First-principles data

one-shot HSE06 on r2SCAN+rVV10 orbitals and geometries run on a free-standing (111) film of 3 cation layers cut from polar orthorhombic (Pca21) HfO2, polar axis c, with 1 × (F⁻ added on the positive face and O replaced by F on the negative face) per 45 Å² cell (remark: not checked against measurements) finished: E_surf (mean of both faces, relative to the crystal and free HF and H2O at 0 K) = 0.8 J/m^2, energy above the monoclinic bulk (space group P21/c), with HF and H2O referenced to the free molecules at 0 K = 442.3 meV per cation, parent bulk phase energy with the monoclinic (P21/c) bulk set to zero = 71.9 meV per cation, reaction energy per pair of surface charges added to the bare film, consuming HF and releasing H2O (negative = favorable) = -2.786 eV, IP − IP_bare (each from the bulk valence band edge and averaged over both faces) = 0.23 eV